DFT results

neutral Os atom interacting with a neutral Hg atom in vacuum, lowest electronic state found, spin-unrestricted | scalar-relativistic r²SCAN | net number of unpaired electrons at 0.45 Å: 2 | net number of unpaired electrons at 0.5 Å: 0.00 | net number of unpaired electrons at 0.8 Å: 2 | net number of unpaired electrons at 0.9 Å: 2 | net number of unpaired electrons at 1 Å: 2 | net number of unpaired electrons at 1.1 Å: 2